Task: estimate the HSE06-D3(BJ)//r2SCAN+rVV10 with a ωB97M-V cluster correction result for the reaction GeH3C4H9(g) → GeH2C4H9* + H* (dissociative adsorption) at the two atoms of one dimer (bare Si and bare Si) on otherwise Cl-terminated Si(001)-(2×1) (A = 2.36 nm² per surface cell) (remark: r2SCAN+rVV10 missed its lab check on barriers).
Answer: energy barrier measured from the adsorbed state 0.40 eV, transition-state energy relative to the separated reactants -0.77 eV, Ea,rev 1.71 eV and energetic span of the reaction path (largest rise from any state to a later one) 0.40 eV

Q: What does PBEsol ΔSCF on HSE06 geometries give for a Ga atom (bonded to 3 N at 2.02 to 2.04 Å and 1 Al at 2.61 Å; 1.5 Å from the defect's centre; 0.7 Å into the Al0.25Ga0.75N from the interface at the Ga face (0001) of Al0.25Ga0.75N) at an O vacancy (charge 0; 0.8 Å into the amorphous Al2O3 from the interface at the Ga face (0001) of Al0.25Ga0.75N) in a stack of Al2O3 on (0001) Al0.25Ga0.75N (remark: atoms' shifts narrowly missed their lab check; one small model of the interface; the glass has partly ordered)?
A: The Ga 2p BE shift vs. the same atom without the defect is -0.49 eV, the ΔEB^initial(Ga 2p) vs. the same atom without the defect is -0.04 eV and the screening part of the defect-induced Ga 2p core-level shift (same atom, with vs. without the defect) is -0.45 eV.

Q: What does optB88-vdW//r2SCAN+rVV10 give for the reaction [CH3O3S]* + Mo(CO)6 → [CH3O3S]Mo(CO)5* + CO at a full inhibitor layer of methanesulfonic acid (bound by MeSO3H + NH2* → CH3SO3* + NH3; 3.4 per nm²), less one molecule per cell, on amorphous Si3N4 with 4.3 NH2 and 4.3 NH per nm² (1.16 nm² cell) (remark: not checked against measurements; its edge-sharing tetrahedra may be unusually reactive; one patch of a glass that a learned potential made; the slab has a lower form)?
A: The transition-state energy relative to the separated reactants is 0.78 eV, the reaction barrier from the adsorbed state is 1.64 eV, the ΔE_rxn (separated reactants → adsorbed products) is 0.57 eV and the overall reaction energy, separated reactants to separated products is 0.58 eV.

Task: estimate the harmonic transition-state theory on optB88-vdW//rev-vdW-DF2 result for the reaction CH3CHCHC* → CH2CHCHC* + H* on Al-terminated RuAl(100) (remark: the same calculation in rev-vdW-DF2 missed its lab check on barriers; the barrier may be too low, as DFT didn't follow the whole path).
Answer: log10 of the forward rate constant in s⁻¹ at 200 °C 0.7, log10 of the forward rate constant in s⁻¹ at 300 °C 2.8, log10 of the forward rate constant in s⁻¹ at 400 °C 4.3 and log10 kb (s⁻¹ per site, unit coverages) at 300 °C 4.5

Task: estimate the scalar-relativistic MP2 result for an isolated system of one neutral sulfur atom and one neutral lead atom (lowest state found, classical two-body scattering using the repulsive portion of V(R), COM collision energy) (remark: not checked against measurements).
Answer: transport cross section at 100 eV 4.47 Å², transport cross section at 300 eV 2.76 Å², transport cross section at 1000 eV 1.49 Å² and transport cross section at 3000 eV 0.754 Å²

Task: estimate the transition-state theory on rev-vdW-DF2//r2SCAN+rVV10 result for RuO4 adsorbed on a full inhibitor layer of methanethiol (bound by MeSH → CH3S* + ½ H2; 6.3 per nm²), less one molecule per cell, on clean Ru(0001) surface (A = 1.57 nm² per cell) (remark: not checked against measurements; the inhibitors move aside, over an unknown barrier; with estimated vibrations).
Answer: Arrhenius Ea for molecular desorption at 250 °C 3.02 eV, log10 of the molecular desorption rate constant in s⁻¹ at 150 °C -18.3, log10 of the molecular desorption rate constant in s⁻¹ at 250 °C -11.4 and log10 of the molecular desorption rate constant in s⁻¹ at 350 °C -6.7

Q: What does rev-vdW-DF2 give for Al(NMe2)3 adsorbed on bare Mo(110) (molecularly adsorbed at 0.89 per nm²)?
A: The shortest interfacial Al-Mo bond, adsorbate Al to substrate Mo is 2.66 Å.

Q: What does HSE06 ΔSCF on r2SCAN+rVV10 geometries give for a surface O atom (bonded to H and Si, and to Ru of the adsorbate; 0.1 Å above the adsorbate-free surface's top heavy atom) beside the adsorbed product of the step O-Ru(C5H5)* + N2H4 → O-Ru(NHNH2)* + CpH (earlier: RuCp2 binds at O-H and loses Cp as CpH) on OH-terminated α-cristobalite SiO2(101) bearing 4.9 single Si–OH groups per square nanometer (coverage = 0.61/nm2) (remark: its lab check passed, but had no case like this; the product may have lower forms)?
A: The O 1s binding energy (referenced to the vacuum level of the adsorbate-free surface, calibrated to one measured line) is 539.78 eV and the ΔBE(O 1s) vs. the substrate peak is 1.83 eV.

Q: What does r2SCAN+rVV10 give for polar orthorhombic (Pca21) Hf0.5Zr0.5O2 with Y on 6.25% of the cation sites and F on 3.12% of the anion sites (stress-free, one quasi-random Hf15Zr15Y2O62F2 cell) (remark: not checked against measurements)?
A: The lattice parameter a is 5.267 Å, the b-axis length is 5.058 Å and the cell parameter c is 5.088 Å.

Task: estimate the HSE06 on r2SCAN geometries result for an O atom (bonded to 1 Ga and 3 Zn; 3.09 Å from the defect) at an O vacancy holding one H (charge +1; as H on metal; the missing O was bonded to 2 In, 1 Ga and 1 Zn; nearest metals Ga at 1.6 Å, Zn at 2.0 Å, In at 2.2 Å, In at 2.6 Å and Zn at 3.3 Å) in amorphous InGaZnO4 generated with a cooling rate of 3 K/ps (remark: such values missed their lab check; a learned potential made the glass).
Answer: oxygen-17 quadrupolar coupling C_Q 2.84 MHz

Q: What does r²SCAN give for N on O's site in amorphous Ga-Zn oxide (Ga:Zn = 1:1) (at an O site originally bonded to Ga at 1.91 Å, Zn at 1.98 Å, Zn at 2.00 Å, Zn at 2.02 Å) (remark: a learned potential made the glass; not checked against measurements, and a related check on crystals missed; one site in one model)?
A: The ΔE for filling V_O with ½N2 (q = 0 → -1, EF = E_CBM, negative if favorable) is -0.23 eV and the ΔE for filling V_O with ½N2 (q = +2 → -1, EF = E_CBM, negative if favorable) is 0.86 eV.

Task: estimate the r2SCAN+rVV10 result for Gd-doped tetragonal (P42/nmc) HfO2 with Gd on 6.25% of cation sites and compensating vacancies on 1.56% of O sites (σ = 0, single SQS configuration, Hf30Gd2O63) (remark: this method missed its lab check; the cell is held, and may deform if free; functionals disagree widely).
Answer: average clamped static dielectric constant 74.1, ε_min^S (static, smallest principal value) 20.7, intermediate principal static dielectric constant (strain-clamped) 70.4 and largest principal static dielectric constant at fixed strain 131.2

Task: estimate the ωB97M-V//ωB97X-D3(BJ) result for the gas-phase dissociation In(OEt)⁻ → In + OEt⁻ (remark: not checked against measurements).
Answer: energy change on dissociation at 0 K 1.93 eV

Task: estimate the r2SCAN+rVV10 result for Sc-substituted wurtzite AlN (41.7% cation-site substitution) ((0001)-oriented film at +2% biaxial strain, single Al28Sc20N48 special quasirandom structure) (remark: this method missed its lab check).
Answer: basal-plane high-frequency permittivity ε∞,11, 3 ∥ c 5.21 and electronic dielectric constant along [0001] 5.55

Q: What does rev-vdW-DF2//r2SCAN+rVV10 give for the removal of one surface atom as SiO(g) on Si0.5Ge0.5(100)-(2×1) precovered with 1 ML Cl (one per dimer atom), after adsorptive uptake of 13.1 O/nm² (surface area of 1.23 nm² per cell) (remark: not checked against measurements; a rebuilt layer, which a real surface needn't reach; an upper bound; one random arrangement of the alloy)?
A: The ΔE_removal at the most favorable site found, with any ligands drawn from the surface is 4.41 eV.

Task: estimate the ωB97M-V//ωB97X-D3(BJ) result for dissociative electron ionisation of an isolated BF3(OH2) molecule into BF3⁺, neutral H2O and 2 outgoing electrons (remark: not checked against measurements; unsure, as CCSD(T) disagrees).
Answer: 0 K thermochemical limit for the reaction 15.54 eV

Task: estimate the harmonic transition-state theory on optB88-vdW//rev-vdW-DF2 result for CCCC(a) → CCC(a) + C(a), Al3Sc(111), Al/Sc termination (remark: the same calculation in rev-vdW-DF2 missed its lab check on barriers).
Answer: log10 of the forward rate constant in s⁻¹ at 200 °C -0.6, log10 of the forward rate constant in s⁻¹ at 300 °C 1.9 and log10 of the forward rate constant in s⁻¹ at 400 °C 3.6

Q: What does CCSD(T)//ωB97X-D3(BJ) give for gaseous Ga(OMe)3 (name: trimethoxogallium) (remark: not checked against measurements)?
A: The ionization energy without geometry relaxation is 10.33 eV, the AIE (cation rearranges) is 8.96 eV, the adiabatic electron affinity Eea is 0.67 eV and the vertical detachment energy of the anion is 1.91 eV.

Q: What does transition-state theory on optB88-vdW//r2SCAN+rVV10 give for the reaction O-[C4H12NSi]* + Hf(NMe2)4 → O-Hf(NMe2)3* + [C4H12NSi]NMe2* (Hf(NMe2)4 = tetrakis(dimethylamido)hafnium) at a full inhibitor layer of bis(dimethylamino)dimethylsilane (bound by SiMe2(NMe2)2 + H* → SiC4H12N* + C2H7N; 2.3 per nm²), less one molecule per cell, on hydroxylated m-ZrO2(-111) with 4.5 × 10¹⁴ bridging OH/cm² (1.33 nm² supercell, gas pressure 10 Pa) (remark: not checked against measurements; an unconfirmed saddle; the product can fall back, so it assumes a further step that takes 1 s; with estimated vibrations)?
A: The log₁₀ of the net reaction rate per surface site (s⁻¹) at 150 °C, side reactions ignored is -30.8, the log₁₀ of the net reaction rate per surface site (s⁻¹) at 250 °C, side reactions ignored is -25.5 and the log₁₀ of the net reaction rate per surface site (s⁻¹) at 350 °C, side reactions ignored is -23.6.

Q: What does r2SCAN on r2SCAN+rVV10 geometries give for a Br atom (bonded to Al and 2 Ni of the surface) of reacted HBr (split into Br (on Al and Ni) and H (on Ni)) on NiAl(110) (clean surface) (coverage = 1.08/nm2) (remark: other products may be lower)?
A: The atoms-in-molecules (AIM) charge on Br in the ground state is -0.61 e, the atoms-in-molecules (AIM) charge on Br with the core vacancy present and its charge counted is -0.09 e and the increase in the adsorbate's Bader electron population with the core hole (an overestimate of the charge transfer) is 0.49.

Q: What does LAK on r2SCAN geometries give for an In atom (neighbours O at 2.04, 2.06, 2.10, 2.18 and 2.30 Å; nearest metal Ga at 3.25 Å; 5.19 Å from the defect) at an O vacancy (charge +1; the missing O was bonded to 1 In and 2 Ga; nearest metals Ga at 1.5 Å, Ga at 2.0 Å, In at 2.5 Å, Ga at 3.3 Å and Ga at 3.6 Å) in amorphous indium gallium oxide with an atomic In:Ga ratio of 1:5 (remark: not checked against measurements; a learned potential made the glass; the isotropic part lacks core polarization; this form is never the stable one in HSE06)?
A: The Fermi contact term for ¹¹⁵In is 133 MHz, the ¹¹⁵In hyperfine coupling tensor principal component (smallest in magnitude) is 130 MHz, the principal ¹¹⁵In hyperfine coupling constant of intermediate magnitude is 130 MHz and the ¹¹⁵In HFCC (largest-magnitude principal component) is 139 MHz.

Task: estimate the r2SCAN+rVV10//rev-vdW-DF2 result for the surface reaction OH(ads) → H(ads) + O(ads) on Si-terminated TaSi2(10-12) (remark: not checked against measurements; the surface itself rearranges).
Answer: energy change of the surface reaction, each species adsorbed on its own -0.70 eV

Task: estimate the r2SCAN on r2SCAN+rVV10 geometries result for reacted HI (split into I (on Hf) and H (on O)) on hydroxyl-covered monoclinic HfO2(-111) with OH densities of 2.3 nm⁻² (terminal) and 2.3 nm⁻² (bridging) (coverage = 0.76/nm2) (remark: other products may be lower).
Answer: ΔE_vac (adsorbate-covered minus adsorbate-free surface) 0.43 eV

Task: estimate the r2SCAN+rVV10//rev-vdW-DF2 result for the reaction WOF* → WO* + F* on Si-terminated tetragonal WSi2(112) (remark: the same calculation in rev-vdW-DF2 missed its lab check).
Answer: energy barrier for the surface reaction from the adsorbed initial state 0.94 eV

Task: estimate the a mean-field microkinetic model on r2SCAN+rVV10//rev-vdW-DF2 (worse than guessing on published processes) result for thermal AB-cycle ALD of NiSi (A = Ni(CO)4, B = Si2H6) on Ni/Si-terminated NiSi(111) (doses: 10 Pa for 2 s then 100 Pa for 10 s, with 5 s purges) (remark: this model missed its lab check; growth from the precursor alone may be false; the model has no sink for the precursor's carbon, so any that stays limits growth; self-limited growth, off the film's composition).
Answer: net areal density of Ni atoms added per cycle at 300 °C 11 atoms/nm² and net areal density of Si atoms added per cycle at 300 °C 22 atoms/nm²

Task: estimate the HSE06 on r2SCAN geometries result for an O atom (bonded to 3 In and 1 Ga; to 2 In and 1 Ga without the defect; 2.35 Å from the defect) at interstitial H (charge -1; as H on metal; nearest metals Ga at 1.6 Å, Ga at 2.1 Å, Ga at 3.1 Å, In at 3.2 Å and In at 3.2 Å) in amorphous InGaZnO_x (In/Ga/Zn molar ratio 3/1/1) (remark: such values missed their lab check; a learned potential made the glass; usually not the lowest form at this charge).
Answer: oxygen-17 quadrupolar coupling C_Q -3.41 MHz

Task: estimate the HSE06-D3(BJ)//r2SCAN+rVV10 with a CCSD(T) cluster correction result for the reaction SiH3(g) + H* → SiH4(g) (abstraction by a radical) at a surface C atom on 4H-SiC(000-1) with hydrogen surface termination (in-plane supercell area of 0.98 nm²) (remark: r2SCAN+rVV10 missed its lab check on barriers).
Answer: reaction barrier with respect to the adsorbed initial state 0.67 eV, transition-state energy relative to the separated reactants 0.45 eV, reverse activation energy relative to the adsorbed products 0.20 eV and largest energy rise from any state to any later state along the reaction coordinate, including product desorption 0.67 eV

Q: What does r2SCAN-D4//ωB97X-D3(BJ) give for the gas-phase bond fission of HfH2Cl2 yielding HfHCl2 + H (remark: not checked against measurements)?
A: The 0 K bond dissociation energy is 3.21 eV.

Q: What does LAK with a full core hole on r2SCAN geometries give for an O atom (neighbours Zn at 1.94 Å (which has 5 O), In at 2.04 Å (6 O), In at 2.18 Å (4 O); 3.98 Å from the defect) at an O vacancy (charge 0; the missing O was bonded to 2 In, 1 Ga and 1 Zn; nearest metals Ga at 1.6 Å, In at 1.8 Å, Zn at 2.3 Å, In at 2.7 Å and In at 3.5 Å) in amorphous InGaZnO_x (In/Ga/Zn molar ratio 5/1/6) (spectral broadening 1 eV, measured ZnO peak used as the energy calibration standard) (remark: such values missed their lab check; a learned potential made the glass)?
A: The O K-edge XANES onset energy at σ = 0.25 Mb is 531.05 eV, the O K-edge XAS centroid (528–548 eV) is 538.36 eV, the photon energy of the 1st of 4 absorption maxima at the oxygen K edge is 532.6 eV, the position of the 2nd of 4 oxygen K-edge absorption peaks is 534.0 eV, the O K-edge XAS peak energy E_peak (3rd of 4) is 541.0 eV and the O K-edge XAS peak position (4th of 4 peaks) is 543.9 eV.

Task: estimate the RPBE on PBEsol geometries result for 60° dislocations with b = 1/2⟨110⟩ in copper (Fm-3m, no. 225) (slip vector 1/2⟨110⟩ on (111), line sense along ⟨110⟩, dipole configuration with 22 Å between the two cores) (remark: not checked against measurements).
Answer: E/L (core + elastic) 0.457 eV/Å

Task: estimate the r2SCAN on HSE06 geometries result for a Zn-site vacancy (VZn) in zinc(II) oxide (charge -1, spin 1/2, about Cs symmetry, nucleus: Zn with 4 O at 1.94 to 2.00 Å, 2.0 Å from the atom with the most spin, mean of 2 alike) (remark: the isotropic part lacks core polarization).
Answer: a_iso(⁶⁷Zn) -18.0 MHz and b(⁶⁷Zn) (hyperfine convention A∥ = a + 2b) -1.92 MHz

Q: What does r²SCAN give for a Ga atom (bonded to 5 O; to 6 O without the defect; 3.34 Å from the defect) at interstitial H (charge +1; as a hydroxyl; nearest metals Ga at 2.4 Å, Ga at 2.5 Å, Ga at 2.8 Å, Ga at 3.3 Å and Ga at 3.3 Å) in amorphous Ga2O3 (remark: not checked against measurements; a learned potential made the glass; includes a lasting rearrangement of the glass; without the cell's charged background, about 0.2 eV higher per unit of positive charge; with the core hole its sign may differ)?
A: The initial-state gallium 1s core-electron binding energy minus its mean value in the film without defects is -0.11 eV and the initial-state gallium 1s core-electron binding energy minus that of the same atom without the defect is 0.35 eV.